Computed values

Task: estimate the SCAN+rVV10 result for Ti8Al2CN5 (space group P-3m1).
Answer: mean density of states in a window of roughly ±0.4 eV centred on E_F 0.317 states/eV per atom

Task: estimate the BEEF-vdW result for Sc2Zr3Zn2 (space group R3m) (remark: doubtful: the average over energy may be far from the value at the Fermi level itself, and can even change the other way).
Answer: mean density of states in a window of roughly ±0.4 eV centred on E_F 0.786 states/eV per atom

Task: estimate the HSE06 result for Sb substituting for Pd in TiPdGe (space group P-62m) (16.7% Sb).
Answer: mean density of states in a window of roughly ±0.4 eV centred on E_F 0.468 states/eV per atom

Q: What does OFR2 give for the W_Nb defect in CuAu-type NbIr (with 12.5% tungsten)?
A: The mean density of states in a window of roughly ±0.4 eV centred on E_F is 0.705 states/eV per atom.

Task: estimate the HISS result for a neutral N vacancy in W2MoN3 (space group C2) (36-atom cell).
Answer: mean density of states in a window of roughly ±0.4 eV centred on E_F 0.385 states/eV per atom

Task: estimate the r2SCAN result for the Ta_Nb defect (15-fold site) in Nb4Cu3 (space group Cmmm) (on 1 of 16 sublattice sites).
Answer: mean density of states in a window of roughly ±0.4 eV centred on E_F 0.841 states/eV per atom

Task: estimate the r2SCAN+rVV10 result for ZrNi4Ag (space group F-43m).
Answer: mean density of states in a window of roughly ±0.4 eV centred on E_F 0.684 states/eV per atom

Task: estimate the r2SCAN+SOC result for HfTi2Mo9 (space group Immm).
Answer: mean density of states in a window of roughly ±0.4 eV centred on E_F 0.658 states/eV per atom and mixing energy relative to TiMo3 and HfMo3 in the Immm structure 4.912 meV atom⁻¹

Q: What does HSE06 give for Ca3Pt2Ni7 (space group R-3m)?
A: The mean density of states in a window of roughly ±0.4 eV centred on E_F is 0.312 states/eV per atom, the spin polarization near the Fermi level is -20.90 % and the largest atomic spin magnetic moment is 0.673 μB.

Task: estimate the r2SCAN result for IrPt4Ni7 (space group P-3m1).
Answer: mean density of states in a window of roughly ±0.4 eV centred on E_F 0.960 states/eV per atom, spin polarization near the Fermi level -50.49 % and largest atomic spin magnetic moment 0.945 μB

Q: What does v2-sregTM give for Tl2TcF6 (space group P-3m1) (remark: doubtful: the average over energy may be far from the value at the Fermi level itself, and can even change the other way)?
A: The mean density of states in a window of roughly ±0.4 eV centred on E_F is 0.925 states/eV per atom.

Task: estimate the MS0 result for Zr4Co7Ge6 (space group Im-3m).
Answer: mean density of states in a window of roughly ±0.4 eV centred on E_F 0.552 states/eV per atom

Q: What does r2SCAN give for the neutral v_C defect (next to 6 Ta) in Zr2Ta3C5 (space group I4/mmm) (50-atom host supercell)?
A: The mean density of states in a window of roughly ±0.4 eV centred on E_F is 0.258 states/eV per atom.

Q: What does r2SCAN give for Ir substituting for Zn in Ti2ZnN (space group P63/mmc) (1 in 8)?
A: The mean density of states in a window of roughly ±0.4 eV centred on E_F is 0.533 states/eV per atom.

Q: What does HSE06 give for the neutral v_Ba defect (site 1 of 2) in Ba3CaSn2O9 (space group P-3m1) (30-atom host supercell)?
A: The mean density of states in a window of roughly ±0.4 eV centred on E_F is 0.706 states/eV per atom.

Task: estimate the r2SCAN-L result for NbRhCu4 (space group F-43m).
Answer: mean density of states in a window of roughly ±0.4 eV centred on E_F 0.412 states/eV per atom

Q: What does PBEsol give for ScFeGa3 (space group Pm-3m)?
A: The mean density of states in a window of roughly ±0.4 eV centred on E_F is 0.506 states/eV per atom, the spin polarization near the Fermi level is -7.58 % and the largest atomic spin magnetic moment is 0.345 μB.

Q: What does r2SCAN give for a neutral Pd-on-As antisite in Pd7BiAs2 (space group Fmmm) (30-atom cell)?
A: The mean density of states in a window of roughly ±0.4 eV centred on E_F is 0.481 states/eV per atom.

Task: estimate the r2SCAN+SOC result for the C_N defect (site 1 of 7) in Hf3Ti4N7 (space group I4mm) (with 7.14% carbon).
Answer: mean density of states in a window of roughly ±0.4 eV centred on E_F 0.366 states/eV per atom

Q: What does HSE06 give for the neutral v_Ag defect (site 5 of 7) in Ag13In3 (space group Amm2) (32-atom host supercell)?
A: The mean density of states in a window of roughly ±0.4 eV centred on E_F is 0.236 states/eV per atom.

Q: What does HSE06 give for C15 LaRh2 (space group Fd-3m) (remark: doubtful: the average over energy may be far from the value at the Fermi level itself, and can even change the other way)?
A: The mean density of states in a window of roughly ±0.4 eV centred on E_F is 0.430 states/eV per atom.

Task: estimate the HSE06 result for the Si_Ga defect in In2GaAs2Sb (space group P-3m1) (on 1 of 4 sublattice sites).
Answer: mean density of states in a window of roughly ±0.4 eV centred on E_F 0.374 states/eV per atom

Q: What does TM give for the Mn_Rh defect in Hf3Rh2PdGaAl2 (space group Cm) (on 1 of 6 sublattice sites)?
A: The mean density of states in a window of roughly ±0.4 eV centred on E_F is 0.510 states/eV per atom.

Q: What does r2SCAN+SOC give for the Ge_Sb defect in Ba2Mg4Sn3Sb (space group P-4m2) (on 1 of 4 sublattice sites) (remark: doubtful)?
A: The mean density of states in a window of roughly ±0.4 eV centred on E_F is 0.232 states/eV per atom.